formula & symmetry & system & method & remark & result \\
\hline
rhombohedral BaTiO3 & #160 & Bi-for-Ti substitution, in the growth that favours it most, with chemical potentials relative to the elements of -1.72 eV for Bi and -8.81 eV for Ti & r2SCAN with HSE06 band edges & not checked against measurements & formation energy with Fermi level at valence band top (charge +1) -1.29 eV; formation energy with Fermi level at valence band top (charge 0) 0.93 eV; formation energy with Fermi level at valence band top (charge -1) 2.85 eV; formation energy with Fermi level in mid gap 0.69 eV \\
zinc blende ZnSe & - & interstitial Pt atom, in the growth that favours it most, with chemical potentials relative to the elements of -0.18 eV for Pt & r2SCAN with HSE06 band edges & a lower state may be missing; not checked against measurements & formation energy with Fermi level at valence band top (charge +2) 1.52 eV; formation energy with Fermi level at valence band top (charge +1) 1.75 eV; formation energy with Fermi level at valence band top (charge 0) 2.37 eV; formation energy with Fermi level in mid gap 2.37 eV \\
Si2CN4 & #41 & Mo-for-C substitution, with chemical potentials relative to the elements of -1.71 eV for Mo and 0 eV for C & r2SCAN with HSE06 band edges & the host itself is unstable; the chemical potentials are unsure; not converged with the cell's size; an unsure finite-size correction; not checked against measurements & formation energy with Fermi level at valence band top (charge -3) 16.99 eV; formation energy with Fermi level at valence band top (charge -4) 22.70 eV \\
GaAl3P4 & #215 & Ni-for-Ga substitution, an ordered alloy, in the growth that favours it most, with chemical potentials relative to the elements of -0.66 eV for Ni and -0.74 eV for Ga & r2SCAN with HSE06 band edges & not checked against measurements & formation energy with Fermi level at valence band top (charge +2) 2.22 eV; formation energy with Fermi level at valence band top (charge 0) 1.90 eV; formation energy with Fermi level at valence band top (charge -1) 2.97 eV; formation energy with Fermi level at valence band top (charge -2) 4.99 eV; formation energy with Fermi level in mid gap 1.82 eV \\
Al4Sb3As & #215 & K-for-Al substitution, an ordered alloy, in the growth that favours it most, with chemical potentials relative to the elements of -1.21 eV for K and -0.43 eV for Al & r2SCAN+rVV10 with HSE06 band edges & not converged with the cell's size; the defect may not keep this charge in a larger cell; not checked against measurements & formation energy with Fermi level at valence band top (charge +3) 3.85 eV \\
Ge4SeS3 & #2 & As-for-Se substitution, an ordered alloy, in the growth that favours it most, with chemical potentials relative to the elements of -0.16 eV for As and -0.48 eV for Se & r2SCAN+rVV10 with HSE06 band edges & not checked against measurements & formation energy with Fermi level at valence band top (charge +1) 1.28 eV; formation energy with Fermi level at valence band top (charge 0) 1.24 eV; formation energy with Fermi level at valence band top (charge -1) 1.38 eV; formation energy with Fermi level in mid gap 0.57 eV \\
rhombohedral LaAlO3 & R-3c & Si on O's site, in the growth that favours it most, with chemical potentials relative to the elements of -0.15 eV for Si and -5.33 eV for O & r2SCAN with HSE06 band edges & not converged with the cell's size; not checked against measurements & formation energy with Fermi level at valence band top (charge -2) 15.76 eV \\
MgAl2O4 spinel & Fd-3m & Ba on Al's site, in the growth that favours it most, with chemical potentials relative to the elements of -5.34 eV for Ba and -6.77 eV for Al & r2SCAN with HSE06 band edges + a polaron self-interaction correction & not converged with the cell's size; not checked against measurements & formation energy with Fermi level at valence band top (charge 0) 7.08 eV \\
B-Nb2O5 & #15 & Cd-for-Nb substitution, in the growth that favours it most, with chemical potentials relative to the elements of -2.15 eV for Cd and -7.36 eV for Nb & r2SCAN with HSE06 band edges & not checked against measurements & formation energy with Fermi level at valence band top (charge -3) 9.64 eV; formation energy with Fermi level in mid gap 3.55 eV \\
Ga7AlAs8 & #216 & Er-for-Ga substitution, an ordered alloy, on the 24g site with 4 As neighbours at a mean 2.46 Å, in the growth that favours it most, with chemical potentials relative to the elements of -2.62 eV for Er and 0 eV for Ga & r2SCAN with HSE06 band edges & the guest's 4f shell is frozen; not checked against measurements & formation energy with Fermi level at valence band top (charge 0) 2.18 eV; formation energy with Fermi level in mid gap 2.18 eV \\
ferroelectric orthorhombic HfO2 & - & Se-for-O substitution, on the 4a site with 3 Hf + 1 O neighbours at a mean 2.21 Å, with the pure elements as reservoirs & HSE06 & not checked against measurements & formation energy with Fermi level at valence band top (charge +4) -0.15 eV \\
MgZnSe2 & #115 & P-for-Mg substitution, an ordered alloy, in the growth that favours it most, with chemical potentials relative to the elements of 0 eV for P and -2.6 eV for Mg & r2SCAN+rVV10 with HSE06 band edges & not checked against measurements & formation energy with Fermi level at valence band top (charge +2) -0.02 eV; formation energy with Fermi level at valence band top (charge +1) 0.62 eV; formation energy with Fermi level at valence band top (charge 0) 2.38 eV; formation energy with Fermi level at valence band top (charge -1) 4.80 eV; formation energy with Fermi level in mid gap 2.09 eV \\
ZnTe & #216 & interstitial As atom, in the growth that favours it most, with chemical potentials relative to the elements of 0 eV for As & r2SCAN+rVV10 with HSE06 band edges & a lower state may be missing; an unsure finite-size correction; not checked against measurements & formation energy with Fermi level at valence band top (charge +3) 2.21 eV \\
wurtzite BeO & P63mc & Ca on Be's site, in the growth that favours it most, with chemical potentials relative to the elements of -5.31 eV for Ca and -4.85 eV for Be & r2SCAN with HSE06 band edges + a polaron self-interaction correction & not converged with the cell's size; not checked against measurements & formation energy with Fermi level at valence band top (charge +1) 2.68 eV \\
zinc blende GaP & #216 & Bi-for-P substitution, in the growth that favours it most, with chemical potentials relative to the elements of -0.05 eV for Bi and -1.05 eV for P & r2SCAN with HSE06 band edges & the defect may not keep this charge in a larger cell; not checked against measurements & formation energy with Fermi level at valence band top (charge +2) 1.26 eV \\
zircon (ZrSiO4) & - & C-for-Si substitution, in the growth that favours it most, with chemical potentials relative to the elements of -1.89 eV for C and -7.11 eV for Si & r2SCAN with HSE06 band edges & not checked against measurements & formation energy with Fermi level at valence band top (charge +2) -0.44 eV; formation energy with Fermi level at valence band top (charge 0) 1.12 eV; formation energy with Fermi level in mid gap 1.12 eV \\
rock-salt PbSe & Fm-3m & interstitial Cr, in the growth that favours it most, with chemical potentials relative to the elements of -0.17 eV for Cr & r2SCAN+rVV10 with HSE06 band edges & a lower state may be missing; not checked against measurements & formation energy with Fermi level at valence band top (charge +3) 0.66 eV; formation energy with Fermi level at valence band top (charge +2) 0.58 eV; formation energy with Fermi level at valence band top (charge +1) 0.77 eV; formation energy with Fermi level in mid gap 1.13 eV \\
YAG (Y3Al5O12) & - & Rh-for-Al substitution, on the 16a site with 6 O neighbours at a mean 1.92 Å, in the growth that favours it most, with chemical potentials relative to the elements of -0.43 eV for Rh and -6.49 eV for Al & r2SCAN with HSE06 band edges & not checked against measurements & formation energy with Fermi level at valence band top (charge +2) -2.79 eV; formation energy with Fermi level at valence band top (charge +1) -1.74 eV; formation energy with Fermi level at valence band top (charge 0) 0.35 eV; formation energy with Fermi level at valence band top (charge -1) 5.41 eV; formation energy with Fermi level at valence band top (charge -2) 10.92 eV; formation energy with Fermi level in mid gap 0.35 eV \\
tetragonal PbTiO3 & - & Rh-for-Ti substitution, in the growth that favours it most, with chemical potentials relative to the elements of -0.62 eV for Rh and -7.84 eV for Ti & r2SCAN with HSE06 band edges & the defect may not keep this charge in a larger cell; not checked against measurements & formation energy with Fermi level at valence band top (charge +3) 1.11 eV \\
InAlP2 & P-4m2 & Hf on Al's site, in the growth that favours it most, with chemical potentials relative to the elements of -2.71 eV for Hf and -1.33 eV for Al & r2SCAN with HSE06 band edges + a polaron self-interaction correction & not checked against measurements & formation energy with Fermi level at valence band top (charge 0) 2.38 eV \\
Aurivillius-phase SrBi2Ta2O9 & #36 & interstitial F atom, in the growth that favours it most, with chemical potentials relative to the elements of -3.27 eV for F & r2SCAN with HSE06 band edges & a lower state may be missing; the guest may have taken a host atom's site; not checked against measurements & formation energy with Fermi level at valence band top (charge +4) -2.31 eV; formation energy with Fermi level at valence band top (charge +3) -1.34 eV; formation energy with Fermi level at valence band top (charge +1) 0.63 eV \\
Al8SbAs7 & F-43m & Mo on Al's site, an ordered alloy, on the 16e site with 3 As + 1 Sb neighbours at a mean 2.49 Å, in the growth that favours it most, with chemical potentials relative to the elements of -0.16 eV for Mo and -0.54 eV for Al & r2SCAN with HSE06 band edges & the defect may not keep this charge in a larger cell; not checked against measurements & formation energy with Fermi level at valence band top (charge +2) 2.07 eV \\
ScAl7N8 & #8 & Pt-for-Al substitution, an ordered alloy, on the 2a site with 4 N neighbours at a mean 1.91 Å, in the growth that favours it most, with chemical potentials relative to the elements of -0.39 eV for Pt and -2.23 eV for Al & r2SCAN with HSE06 band edges & the host itself is unstable; the chemical potentials are unsure; an unsure finite-size correction; not checked against measurements & formation energy with Fermi level at valence band top (charge +3) 2.12 eV; formation energy with Fermi level at valence band top (charge -3) 15.61 eV \\
BiSbTe3 & P2/m & Au on Bi's site, an ordered alloy, with chemical potentials relative to the elements of 0 eV for Au and 0 eV for Bi & r2SCAN+rVV10 with HSE06 band edges & an unsure finite-size correction; not checked against measurements & formation energy with Fermi level at valence band top (charge -2) 1.36 eV; formation energy with Fermi level in mid gap 0.76 eV \\